DFT results

crystal	symmetry	system	method	remark	isotropic ³¹P hyperfine coupling a [MHz]	axial ³¹P hyperfine coupling b (A∥ = a + 2b) [MHz]
zinc-blende InP	F-43m	vacancy of In next to interstitial H, charge -1, spin 1/2, about Cs symmetry, nucleus: P with 4 In at 2.56 to 2.57 Å, 4.06 Å from the atom with the most spin, mean of 2 alike	r²SCAN on HSE06 geometries	the isotropic part lacks core polarization	39.6	16.9
zinc-blende GaP	F-43m	Mg on Ga's site next to O on P's site, charge -1, spin 1/2, about Cs symmetry, nucleus: P with 4 Ga at 2.35 to 2.36 Å, 5.95 Å from the atom with the most spin, mean of 2 alike	PBEsol on HSE06 geometries	the isotropic part lacks core polarization; in a test radical the isotropic part was over 25% off the all-electron value	74.3	5.59